Calculated properties

## Ga₅N₂PSb₂ (Cm, no. 8)
PBE results
mean interatomic distance between antimony and its 4 nearest neighbouring atoms: 2.646 Å

## Co₂SbAsS₂ (P2₁, no. 4)
PBEsol results
mean interatomic distance between antimony and its 4 nearest neighbouring atoms: 2.457 Å
mean interatomic distance between arsenic and its 4 nearest neighbouring atoms: 2.372 Å

## Ga₅AlSbAs₅ (P2, no. 3)
r2SCAN results
mean interatomic distance between antimony and its 4 nearest neighbouring atoms: 2.596 Å
mean interatomic distance between arsenic and its 4 nearest neighbouring atoms: 2.469 Å

## Ga₂B₂Sb₃P (Fmm2, no. 42)
PBE results
mean interatomic distance between antimony and its 4 nearest neighbouring atoms: 2.494 Å

## InGa2Al2SbAs4 (Cm)
PBE results
mean interatomic distance between antimony and its 4 nearest neighbouring atoms: 2.659 Å
mean interatomic distance between arsenic and its 4 nearest neighbouring atoms: 2.546 Å

## GaAl3Sb3As (Pm)
r2SCAN results
mean interatomic distance between antimony and its 4 nearest neighbouring atoms: 2.657 Å
mean interatomic distance between arsenic and its 4 nearest neighbouring atoms: 2.512 Å

## Fe₂SbAsS₂ (P2₁, no. 4)
PBEsol results
mean interatomic distance between antimony and its 4 nearest neighbouring atoms: 2.491 Å
mean interatomic distance between arsenic and its 4 nearest neighbouring atoms: 2.449 Å

## Al₇P₃Sb₂As₂ (P1, no. 1)
PBE results
mean interatomic distance between antimony and its 4 nearest neighbouring atoms: 2.649 Å

## B₄Al₄P₆SbAs (Imm2, no. 44)
r2SCAN results
mean interatomic distance between antimony and its 4 nearest neighbouring atoms: 2.369 Å

## GaAl3PSb2As (Pm)
PBE results
mean interatomic distance between antimony and its 4 nearest neighbouring atoms: 2.636 Å
mean interatomic distance between arsenic and its 4 nearest neighbouring atoms: 2.532 Å

## In₂GaAlSb₂As₂ (Cm, no. 8)
PBEsol results
mean interatomic distance between antimony and its 4 nearest neighbouring atoms: 2.719 Å
mean interatomic distance between arsenic and its 4 nearest neighbouring atoms: 2.574 Å

## In₂Ga₂P₂SbAs (Cm, no. 8)
PBEsol results
mean interatomic distance between antimony and its 4 nearest neighbouring atoms: 2.694 Å
mean interatomic distance between arsenic and its 4 nearest neighbouring atoms: 2.566 Å

## InGa₂AlSb₂As₂ (Cm, no. 8)
PBE results
mean interatomic distance between antimony and its 4 nearest neighbouring atoms: 2.702 Å
mean interatomic distance between arsenic and its 4 nearest neighbouring atoms: 2.579 Å

## Ga5AlSb4As2 (C2)
r2SCAN results
mean interatomic distance between antimony and its 4 nearest neighbouring atoms: 2.646 Å
mean interatomic distance between arsenic and its 4 nearest neighbouring atoms: 2.485 Å

## In₃AlSbP₃ (Pmm2, no. 25)
PBE results
mean interatomic distance between antimony and its 4 nearest neighbouring atoms: 2.730 Å

## In5GaPSb5 (Cm)
PBE results
mean interatomic distance between antimony and its 4 nearest neighbouring atoms: 2.835 Å

## In₈N₂SbPAs₄ (P1, no. 1)
PBEsol results
mean interatomic distance between antimony and its 4 nearest neighbouring atoms: 2.743 Å

## Al6SbPAs4 (Cm)
PBE results
mean interatomic distance between antimony and its 4 nearest neighbouring atoms: 2.638 Å

## Sb₂Y₃Al₃N₈ (Pm, no. 6)
PBE results
mean interatomic distance between antimony and its 4 nearest neighbouring atoms: 2.324 Å

## AlInGa₂SbAs₃ (Pm, no. 6)
PBEsol results
mean interatomic distance between antimony and its 4 nearest neighbouring atoms: 2.634 Å
mean interatomic distance between arsenic and its 4 nearest neighbouring atoms: 2.522 Å

## Ga3Al2PSb4 (Cm)
PBE results
mean interatomic distance between antimony and its 4 nearest neighbouring atoms: 2.679 Å

## In₃GaSb₄ (Pm, no. 6)
PBEsol results
mean interatomic distance between antimony and its 4 nearest neighbouring atoms: 2.780 Å

## GaBSbP (I2₁2₁2₁, no. 24)
PBE results
mean interatomic distance between antimony and its 4 nearest neighbouring atoms: 2.490 Å

## InGaAl₂SbAs₃ (Pm, no. 6)
PBEsol results
mean interatomic distance between antimony and its 4 nearest neighbouring atoms: 2.653 Å
mean interatomic distance between arsenic and its 4 nearest neighbouring atoms: 2.527 Å